DFT results

Calculations on an In atom (bonded to 4 O; 3.72 Å from the defect) at an O vacancy holding one H (charge +1; as H on metal; the missing O was bonded to 2 In, 1 Ga and 1 Zn; nearest metals Ga at 1.8 Å, Zn at 2.0 Å, In at 2.5 Å, In at 3.1 Å and In at 3.7 Å) in InGaZnO4 (amorphous, low density, 5.24 g/cm³) with r2SCAN meta-GGA (remark: such values missed their lab check, which had only other elements; a learned potential made the glass; the sign means little, as η is near 1) yield a ¹¹⁵In NMR quadrupolar coupling parameter C_Q of -249 MHz and a quadrupolar asymmetry parameter η_Q of 0.93.